According to DFT-r2SCAN, monoclinic Sr16LaSc31O64 (space group Cm, monoclinic) has a density of 4.61 g/cc, an E_compound − E_competing phases of 42 meV atom⁻¹ and an atomization energy per atom of 6.63 eV/atom.
At the DFT-r2SCAN level, orthorhombic LaNi2ZnAl4(103) (space group Immm, orthorhombic) shows a meta-GGA (r2SCAN) adsorption energy for *O of -1.602 eV.
According to DFT-r2SCAN, tetragonal ScNiGa5 (space group P4/mmm, tetragonal) has a volume of 15.9 Å³/atom.
At the DFT-r2SCAN level, monoclinic Cu5Sn2Te7 (space group C2, monoclinic) shows a density of 6.13 g/cc, an E_compound − E_competing phases of -20 meV atom⁻¹, an atomization energy per atom of 3.17 eV/atom and a total density of states (TDOS) at EF of 0.29 per eV per atom.
According to r2SCAN+U, rhombohedral Sc8Ga7IrF48 (space group R-3, rhombohedral) (NSP calculation) has a formation energy of -3.51 eV/atom.
According to DFT-r2SCAN, monoclinic Mg2O(SO4) (space group C2/m, monoclinic) has a magnetization M of 0.00 μ_B/atom.
At the DD-RSH-CAM level, rhombohedral RbSnF3 (space group R-3, rhombohedral) shows a computed electronic band gap from the dielectric-dependent range-separated hybrid DD-RSH-CAM of 6.94 eV.
According to DFT-r2SCAN, Y2Ni4GeP3 (space group P4mm) has a formation energy of -1.00 eV/atom.
At the DFT-HSE06 level, tetragonal RbLiSe (space group P4/nmm, tetragonal) shows a computed VBM–CBM gap of 3.38 eV.
At the r2SCAN+rVV10 level, PrSbO4 (space group P21/c) shows a volume of 13.4 Å³/atom.
According to r2SCAN+rVV10, tetragonal ZnInGaSe4(102) (space group I-4, tetragonal) has a surface energy of 0.65 J m⁻².
According to r2SCAN+rVV10, triclinic Ag2HgSnSeS3(011) (space group P1, triclinic) has a surface energy of 0.39 J m⁻².
At the r2SCAN+rVV10 level, orthorhombic Sr2Cu2In (space group Immm, orthorhombic) shows a magnetization M of 0.00 μ_B/atom.
At the DFT-r2SCAN level, orthorhombic MoRhSi(210) (space group Pnma, orthorhombic) shows a work function φ of 4.77 eV.
At the HSE06, as a correction to r2SCAN+rVV10 level, monoclinic Mg5CdO6(10-1) (space group C2/m, monoclinic) shows an E_vac − E_VBM (HSE06) of 5.52 eV and a hybrid-functional (HSE06) electron affinity at the most stable facet of 0.92 eV.
At the DFT-r2SCAN level, monoclinic PbS3 (space group P2_1/m, monoclinic) shows a formation energy of -0.25 eV/atom.
According to r2SCAN+rVV10, B1 YN(100) has an E_vac − E_VBM of 3.39 eV.
According to derived from HSE06, and from the study of self-trapping (r2SCAN+rVV10, with the carrier's self-interaction removed), with any spin-orbit correction, triclinic TlSnS3 (space group P-1, triclinic) has a computed band gap (including any spin-orbit correction) minus the self-trapped hole level depth of 1.08 eV.
According to DFT-r2SCAN, orthorhombic Cd2ZnSe3 (space group Imm2, orthorhombic) has a bulk modulus of 55 GPa.
At the the study of adsorption in HSE06+D4 (starting from r2SCAN's structures) level, argyrodite Ag8GeS6(100) shows a HSE06-D4 adsorption energy of CO of -0.37 eV.
According to r2SCAN+rVV10, triclinic Hg3Cd8MoTe12 (space group P1, triclinic) has a volume of 34.5 Å³/atom.
According to r2SCAN+U, triclinic LiBaNi(AsO4)2 (space group P1, triclinic) has a volume of 12.5 Å³/atom.
According to the study of adsorption in HSE06 (starting from r2SCAN's structures), monoclinic SrGa2As2(210) (space group P2/m, monoclinic) has a CO adsorption energy (HSE06) of -0.26 eV.
According to DFT-r2SCAN, orthorhombic Co7Ni3(115) (space group Amm2, orthorhombic) has a *H2O adsorption energy ΔE from r2SCAN of -0.41 eV, a *NH3 adsorption energy ΔE from r2SCAN of -0.73 eV and an E_ads(H2O) − E_ads(NH3) (r2SCAN) of 0.32 eV.
At the DFT-r2SCAN level, orthorhombic ScZr4N5(105) (space group Immm, orthorhombic) shows a work function φ of 2.06 eV.
At the DFT-r2SCAN level, trigonal Na3Sr9Rh2 (space group P-3m1, trigonal) shows a volume of 45.4 Å³/atom.
According to evGW0 from r2SCAN, tetragonal Ag2MgSiS4 (space group I-42m, tetragonal) has a smallest direct gap from eigenvalue self-consistent GW0 of 3.23 eV.
At the DFT-r2SCAN level, Mo4Cr5 (space group I4/mmm) (no spin) shows a density of 8.89 g/cc, an atomization energy per atom of 4.20 eV/atom and a total density of states (TDOS) at EF of 0.58 per eV per atom.
According to r2SCAN+rVV10, triclinic FeIn24Si11S36 (space group P1, triclinic) has a volume of 25.0 Å³/atom.
At the DFT-r2SCAN level, orthorhombic UCoGe (space group Pnma, orthorhombic) shows a volume of 17.6 Å³/atom.
At the r2SCAN0 level, BaAl2O4 (space group P6322) shows a computed lowest direct bandgap of 6.81 eV, a density of 4.12 g/cc and an E_compound − E_competing phases of -22 meV atom⁻¹. In the lab, BaAl2O4 (P63) shows a band gap of 5.8 eV (approximate) and a density of 3.99 g/cm³.
At the r2SCAN+rVV10 level, SbSe2 (space group C2/m) shows a bulk modulus of 29 GPa.